Relaxed structures from a DFT study of Ge on In's site at the P core of the Lomer edge dislocation in InP (F-43m)

They can include metastable forms and reference structures, such as a clean host or a free molecule. Learned potentials proposed many of the starting structures, and made any amorphous part.

The defect in the dipole's cell (GeIn279P280, charge +1), relaxed in r2SCAN:
560
Lattice="20.6708 -20.9767 -2.0937 20.6722 20.9767 2.0832 0 0 16.707" pbc="T T T"
In 20.696 -18.767 -0.005
P 22.853 -17.263 -0.006
P 18.717 -17.22 -0.005
In 21.258 -12.778 -0.006
In 25.392 -12.806 -0.008
In 17.207 -12.645 -0.004
In 13.131 -12.443 -0.004
P 23.344 -11.265 -0.007
P 27.554 -11.348 -0.009
P 19.283 -11.202 -0.005
P 11.022 -11.093 -0.003
P 15.232 -11.096 -0.004
In 8.951 -6.915 -0.002
In 13.093 -6.915 -0.004
In 17.188 -6.831 -0.004
In 21.198 -6.741 -0.005
In 25.344 -6.743 -0.008
In 29.562 -6.642 0.025
In 33.825 -6.642 0.024
P 11.022 -5.534 -0.003
P 6.932 -5.433 -0.002
P 15.112 -5.433 -0.004
P 19.127 -5.227 -0.006
P 23.238 -5.224 -0.008
P 27.409 -5.175 -0.016
P 35.978 -5.175 -0.017
In 9.652 -1.224 -0.003
In 12.392 -1.224 -0.003
In 1.56 -0.769 0
In 5.721 -0.847 -0.002
In 16.323 -0.847 -0.005
In 20.484 -0.769 -0.005
In 24.702 -0.737 -0.006
In 29.029 -0.672 -0.009
In 34.358 -0.672 -0.011
In 38.686 -0.737 -0.009
P 31.693 -4.967 0.12
P 20.217 -20.215 2.082
In 23.12 -15.787 2.082
In 18.996 -15.749 2.082
P 21.106 -14.255 2.082
P 25.278 -14.313 2.081
P 17.118 -14.08 2.084
In 19.294 -9.755 2.084
In 23.357 -9.764 2.082
In 27.536 -9.809 2.081
In 11.022 -9.689 2.086
In 15.217 -9.691 2.084
P 8.922 -8.322 2.087
P 13.122 -8.321 2.085
P 17.272 -8.253 2.084
P 25.449 -8.258 2.081
P 21.313 -8.219 2.083
P 29.621 -8.217 2.081
In 11.021 -4.127 2.086
In 7.063 -4.016 2.086
In 14.982 -4.016 2.085
In 18.904 -3.765 2.083
In 23.034 -3.741 2.082
In 27.289 -3.692 2.081
In 36.098 -3.692 2.079
Ge 31.694 -3.546 2.08
P 9.07 -2.574 2.086
P 12.973 -2.576 2.085
P 5.249 -2.28 2.087
P 16.794 -2.28 2.084
P 20.897 -2.224 2.083
P 25.084 -2.212 2.082
P 29.514 -2.213 2.081
P 33.873 -2.213 2.079
P 38.303 -2.212 2.078
In 8.502 2.006 2.086
In 13.543 2.006 2.084
In 4.207 2.178 2.088
In 17.838 2.178 2.083
In 22.02 2.209 2.082
In 26.118 2.237 2.082
In 37.27 2.238 2.078
In 29.913 2.769 2.08
In 33.474 2.768 2.08
P 11.022 3.207 2.085
P 6.455 3.61 2.086
P 15.589 3.609 2.083
P 19.862 3.713 2.083
P 23.999 3.756 2.083
P 27.806 4.074 2.081
P 35.581 4.074 2.08
P 31.694 4.474 2.08
In 8.942 8.005 2.086
In 13.103 8.005 2.085
In 17.324 8.17 2.083
In 21.459 8.198 2.083
In 25.509 8.332 2.082
In 29.585 8.533 2.081
P 11.023 9.605 2.083
P 15.162 9.628 2.083
P 19.372 9.711 2.084
P 23.433 9.775 2.082
P 27.484 9.88 2.082
In 25.529 14.146 2.082
In 17.372 14.234 2.083
In 21.518 14.236 2.084
P 23.589 15.75 2.082
P 19.478 15.753 2.082
P 31.693 -4.967 4.04
In 29.562 -6.642 4.136
In 33.825 -6.642 4.135
In 20.698 -18.766 4.17
P 22.855 -17.262 4.17
P 18.718 -17.22 4.168
In 21.258 -12.778 4.17
In 25.392 -12.806 4.171
In 17.207 -12.645 4.172
In 13.131 -12.444 4.174
P 23.344 -11.265 4.17
P 27.554 -11.348 4.171
P 19.283 -11.202 4.172
P 11.022 -11.094 4.174
P 15.232 -11.097 4.173
In 8.951 -6.916 4.175
In 13.092 -6.915 4.173
In 17.187 -6.831 4.173
In 21.198 -6.741 4.171
In 25.344 -6.743 4.171
P 11.021 -5.533 4.174
P 6.932 -5.432 4.175
P 15.111 -5.433 4.173
P 19.126 -5.227 4.172
P 23.238 -5.224 4.172
P 27.409 -5.175 4.178
P 35.978 -5.175 4.176
In 9.652 -1.224 4.174
In 12.392 -1.224 4.174
In 1.56 -0.769 4.176
In 5.721 -0.847 4.176
In 16.323 -0.847 4.172
In 20.484 -0.769 4.171
In 24.702 -0.738 4.17
In 29.029 -0.672 4.171
In 34.358 -0.672 4.169
In 38.685 -0.737 4.166
P 7.932 0.617 4.175
P 14.112 0.616 4.173
P 3.746 0.734 4.176
P 18.298 0.734 4.171
P 22.498 0.762 4.17
P 26.737 0.802 4.159
P 36.651 0.802 4.155
P 30.58 1.382 4.164
P 32.808 1.382 4.164
In 11.022 4.8 4.173
In 6.65 5.1 4.175
In 15.394 5.1 4.172
In 19.596 5.189 4.171
In 23.719 5.227 4.17
In 27.696 5.511 4.169
In 35.691 5.511 4.168
In 31.694 5.832 4.169
P 8.919 6.442 4.174
P 13.125 6.441 4.173
P 17.437 6.663 4.172
P 21.61 6.721 4.171
P 25.597 6.896 4.17
P 29.589 7.138 4.169
P 33.799 7.138 4.168
In 11.023 11.153 4.174
In 15.18 11.168 4.173
In 19.359 11.212 4.172
In 23.422 11.222 4.171
In 27.499 11.285 4.17
P 17.267 12.719 4.173
P 25.444 12.724 4.17
P 13.095 12.76 4.173
P 21.402 12.758 4.171
In 19.682 17.236 4.172
In 23.812 17.212 4.171
P 21.819 18.753 4.171
In 27.552 -9.787 6.25
P 29.634 -8.179 6.241
In 31.694 -3.469 6.234
In 37.27 2.238 6.247
P 20.232 -20.21 6.261
In 23.122 -15.786 6.259
In 18.998 -15.749 6.256
P 21.107 -14.255 6.258
P 25.28 -14.312 6.26
P 17.118 -14.082 6.26
In 19.295 -9.755 6.26
In 23.359 -9.763 6.259
In 11.022 -9.69 6.263
In 15.217 -9.692 6.261
P 8.921 -8.323 6.263
P 13.121 -8.322 6.262
P 17.272 -8.254 6.261
P 25.45 -8.256 6.259
P 21.315 -8.219 6.259
In 11.022 -4.125 6.263
In 7.065 -4.015 6.263
In 14.979 -4.015 6.262
In 18.895 -3.764 6.261
In 23.011 -3.739 6.261
In 27.251 -3.66 6.268
In 36.136 -3.66 6.266
P 9.072 -2.574 6.262
P 12.972 -2.575 6.262
P 5.255 -2.279 6.265
P 16.789 -2.279 6.261
P 20.881 -2.221 6.261
P 25.045 -2.207 6.261
P 38.342 -2.207 6.257
P 29.364 -2.121 6.267
P 34.023 -2.121 6.266
In 8.502 2.006 6.263
In 13.542 2.006 6.261
In 4.208 2.179 6.264
In 17.836 2.179 6.259
In 22.017 2.21 6.257
In 26.118 2.238 6.25
In 29.916 2.76 6.262
In 33.472 2.76 6.262
P 11.022 3.207 6.263
P 6.456 3.61 6.264
P 15.588 3.61 6.261
P 19.86 3.714 6.26
P 23.997 3.756 6.256
P 27.81 4.07 6.255
P 35.577 4.071 6.254
P 31.694 4.47 6.254
In 8.942 8.005 6.263
In 13.103 8.004 6.262
In 17.324 8.17 6.261
In 21.458 8.198 6.259
In 25.509 8.332 6.258
In 29.584 8.532 6.258
P 11.022 9.605 6.264
P 15.161 9.628 6.263
P 19.371 9.711 6.26
P 23.433 9.775 6.259
P 27.483 9.879 6.258
In 25.529 14.145 6.259
In 17.372 14.233 6.262
In 21.518 14.236 6.26
P 23.589 15.75 6.26
P 19.478 15.753 6.262
In 20.706 -18.763 8.349
P 22.862 -17.259 8.349
P 18.729 -17.212 8.348
In 21.258 -12.779 8.348
In 25.398 -12.799 8.345
In 17.207 -12.647 8.349
In 13.131 -12.448 8.35
P 23.345 -11.264 8.347
P 27.559 -11.336 8.342
P 19.283 -11.203 8.348
P 15.231 -11.099 8.349
In 13.092 -6.915 8.35
In 17.187 -6.832 8.349
In 21.197 -6.742 8.348
In 25.35 -6.736 8.348
In 29.581 -6.643 8.343
In 33.806 -6.643 8.342
P 15.111 -5.433 8.35
P 19.125 -5.228 8.348
P 23.235 -5.225 8.348
P 27.412 -5.175 8.349
P 35.975 -5.175 8.347
P 31.694 -5.05 8.317
In 16.318 -0.847 8.35
In 20.473 -0.767 8.349
In 24.68 -0.734 8.35
In 38.707 -0.733 8.346
P 18.29 0.736 8.349
P 22.483 0.767 8.348
P 26.701 0.824 8.348
P 36.687 0.824 8.345
P 30.577 1.377 8.347
P 32.81 1.377 8.347
In 15.392 5.102 8.349
In 19.594 5.19 8.348
In 23.718 5.227 8.344
In 27.695 5.508 8.345
In 35.692 5.508 8.344
In 31.694 5.828 8.343
P 21.608 6.722 8.347
P 25.597 6.895 8.346
P 29.588 7.134 8.345
P 33.799 7.135 8.343
In 11.023 11.175 8.345
In 15.164 11.19 8.342
In 19.357 11.213 8.349
In 23.421 11.222 8.347
In 27.498 11.284 8.347
P 25.444 12.723 8.347
P 13.081 12.797 8.334
P 21.401 12.758 8.348
In 23.821 17.212 8.349
P 21.835 18.756 8.349
P 11.022 -11.097 8.35
In 8.951 -6.916 8.351
P 11.021 -5.534 8.351
P 6.933 -5.433 8.351
In 9.653 -1.224 8.351
In 12.392 -1.225 8.351
In 1.571 -0.767 8.354
In 5.726 -0.847 8.353
In 28.964 -0.64 8.355
In 34.423 -0.64 8.353
P 7.936 0.618 8.353
P 14.108 0.618 8.35
P 3.754 0.736 8.354
In 11.022 4.802 8.351
In 6.652 5.102 8.352
P 8.92 6.444 8.352
P 13.124 6.444 8.351
P 17.436 6.664 8.35
P 17.266 12.721 8.351
In 19.705 17.238 8.351
P 20.232 -20.21 10.437
In 23.125 -15.783 10.437
In 18.999 -15.748 10.44
P 21.108 -14.254 10.438
P 25.283 -14.306 10.436
P 17.119 -14.081 10.439
In 19.294 -9.755 10.437
In 23.359 -9.762 10.435
In 27.549 -9.791 10.435
In 11.022 -9.69 10.438
In 15.217 -9.693 10.437
P 8.922 -8.323 10.439
P 13.121 -8.323 10.438
P 17.271 -8.254 10.437
P 25.449 -8.256 10.435
P 21.313 -8.22 10.436
P 29.624 -8.195 10.434
In 11.022 -4.126 10.439
In 7.065 -4.016 10.44
In 14.979 -4.016 10.438
In 18.894 -3.765 10.437
In 23.009 -3.739 10.436
In 27.254 -3.659 10.434
In 36.134 -3.659 10.433
In 31.694 -3.505 10.434
P 9.072 -2.575 10.439
P 12.972 -2.576 10.439
P 5.256 -2.279 10.441
P 16.788 -2.279 10.437
P 20.879 -2.221 10.437
P 25.042 -2.207 10.435
P 38.345 -2.207 10.432
P 29.363 -2.119 10.434
P 34.025 -2.119 10.433
In 8.505 2.008 10.441
In 13.539 2.008 10.438
In 4.213 2.181 10.442
In 17.831 2.181 10.437
In 22.01 2.214 10.437
In 26.103 2.252 10.436
In 37.285 2.253 10.432
In 29.917 2.765 10.434
In 33.471 2.764 10.434
P 11.022 3.211 10.44
P 6.46 3.613 10.442
P 15.585 3.612 10.439
P 19.854 3.717 10.438
P 23.987 3.764 10.436
P 27.809 4.072 10.435
P 35.579 4.072 10.433
P 31.694 4.475 10.434
In 8.944 8.014 10.438
In 13.101 8.014 10.437
In 17.318 8.177 10.435
In 21.458 8.198 10.436
In 25.508 8.33 10.435
In 29.585 8.528 10.434
P 11.023 9.617 10.436
P 15.157 9.64 10.434
P 19.371 9.712 10.438
P 23.433 9.774 10.435
P 27.484 9.877 10.435
In 25.529 14.145 10.435
In 17.366 14.24 10.44
In 21.519 14.235 10.437
P 23.591 15.749 10.436
P 19.481 15.752 10.438
In 20.699 -18.765 12.527
P 22.857 -17.261 12.524
P 18.718 -17.22 12.529
In 21.259 -12.777 12.526
In 25.398 -12.799 12.526
In 17.208 -12.644 12.526
In 13.132 -12.444 12.526
P 23.346 -11.264 12.524
P 27.559 -11.336 12.528
P 19.284 -11.202 12.526
P 11.022 -11.094 12.527
P 15.232 -11.097 12.526
In 8.951 -6.916 12.528
In 13.092 -6.916 12.526
In 17.187 -6.832 12.526
In 21.197 -6.742 12.524
In 25.35 -6.736 12.521
In 29.581 -6.642 12.525
In 33.806 -6.643 12.525
P 11.022 -5.534 12.527
P 6.933 -5.433 12.528
P 15.111 -5.433 12.526
P 19.125 -5.228 12.525
P 23.235 -5.225 12.523
P 27.412 -5.175 12.52
P 35.975 -5.175 12.519
In 9.653 -1.225 12.528
In 12.391 -1.225 12.527
In 1.571 -0.767 12.529
In 5.726 -0.847 12.529
In 16.317 -0.847 12.526
In 20.473 -0.767 12.524
In 24.68 -0.734 12.522
In 38.707 -0.733 12.518
In 28.964 -0.64 12.514
In 34.423 -0.64 12.513
P 7.936 0.618 12.528
P 14.108 0.618 12.526
P 3.754 0.736 12.53
P 18.29 0.736 12.525
P 22.483 0.766 12.524
P 26.701 0.824 12.523
P 36.687 0.824 12.52
P 30.577 1.377 12.521
P 32.81 1.377 12.52
In 11.022 4.807 12.528
In 6.654 5.106 12.529
In 15.391 5.105 12.527
In 19.591 5.194 12.526
In 23.717 5.228 12.528
In 27.695 5.508 12.524
In 35.693 5.508 12.522
In 31.694 5.828 12.525
P 8.921 6.45 12.528
P 13.124 6.45 12.527
P 17.432 6.671 12.526
P 21.608 6.723 12.526
P 25.596 6.895 12.524
P 29.588 7.135 12.524
P 33.8 7.135 12.523
In 11.023 11.176 12.527
In 15.167 11.185 12.527
In 19.357 11.214 12.526
In 23.422 11.221 12.524
In 27.499 11.283 12.523
P 17.267 12.72 12.526
P 25.444 12.723 12.523
P 13.092 12.782 12.527
P 21.403 12.757 12.525
In 19.707 17.238 12.525
In 23.822 17.212 12.525
P 21.837 18.756 12.525
P 31.694 -5.05 12.551
P 20.217 -20.214 14.614
In 23.12 -15.787 14.613
In 18.997 -15.749 14.615
P 21.106 -14.255 14.613
P 25.279 -14.312 14.611
P 17.118 -14.08 14.615
In 19.295 -9.754 14.614
In 23.36 -9.763 14.612
In 27.552 -9.787 14.619
In 11.022 -9.688 14.616
In 15.218 -9.691 14.615
P 8.922 -8.322 14.617
P 13.122 -8.322 14.615
P 17.273 -8.253 14.615
P 25.451 -8.255 14.61
P 21.315 -8.219 14.614
P 29.635 -8.179 14.627
In 11.022 -4.126 14.615
In 7.065 -4.016 14.616
In 14.979 -4.016 14.615
In 18.895 -3.765 14.612
In 23.011 -3.739 14.61
In 27.251 -3.66 14.601
In 36.136 -3.66 14.599
In 31.694 -3.469 14.633
P 9.072 -2.575 14.616
P 12.972 -2.576 14.616
P 5.255 -2.279 14.617
P 16.789 -2.279 14.614
P 20.881 -2.222 14.612
P 25.045 -2.207 14.61
P 38.342 -2.207 14.607
P 29.364 -2.121 14.602
P 34.023 -2.121 14.6
In 8.503 2.007 14.617
In 13.541 2.007 14.615
In 4.209 2.18 14.619
In 17.835 2.18 14.614
In 22.017 2.211 14.614
In 26.118 2.238 14.621
In 37.27 2.239 14.617
In 29.916 2.761 14.606
In 33.472 2.76 14.605
P 11.022 3.21 14.615
P 6.457 3.611 14.616
P 15.587 3.611 14.614
P 19.859 3.715 14.613
P 23.997 3.756 14.617
P 27.81 4.071 14.614
P 35.578 4.071 14.612
P 31.694 4.47 14.614
In 8.944 8.014 14.618
In 13.101 8.014 14.617
In 17.318 8.178 14.617
In 21.457 8.199 14.614
In 25.508 8.332 14.612
In 29.584 8.532 14.611
P 11.023 9.617 14.619
P 15.157 9.641 14.619
P 19.37 9.713 14.614
P 23.432 9.775 14.613
P 27.483 9.88 14.612
In 25.53 14.145 14.612
In 17.366 14.24 14.613
In 21.519 14.235 14.613
P 23.591 15.749 14.613
P 19.481 15.751 14.613
P 7.932 0.616 16.705
P 14.112 0.617 16.702
P 3.746 0.734 16.707
P 18.298 0.734 16.702
P 22.498 0.762 16.702
P 26.737 0.802 16.712
P 36.651 0.802 16.708
P 30.579 1.382 16.703
P 32.808 1.382 16.703
In 11.022 4.802 16.704
In 6.652 5.102 16.705
In 15.393 5.102 16.703
In 19.596 5.19 16.702
In 23.719 5.227 16.703
In 27.696 5.511 16.7
In 35.691 5.511 16.698
In 31.694 5.832 16.699
P 8.92 6.444 16.703
P 13.125 6.444 16.702
P 17.437 6.664 16.701
P 21.61 6.722 16.702
P 25.597 6.896 16.7
P 29.589 7.138 16.7
P 33.799 7.138 16.698
In 11.023 11.175 16.71
In 15.164 11.19 16.711
In 19.357 11.213 16.702
In 23.421 11.223 16.701
In 27.498 11.285 16.7
P 17.265 12.721 16.702
P 25.443 12.724 16.701
P 13.081 12.798 16.72
P 21.401 12.758 16.702
In 19.705 17.238 16.7
In 23.821 17.212 16.7
P 21.835 18.755 16.701
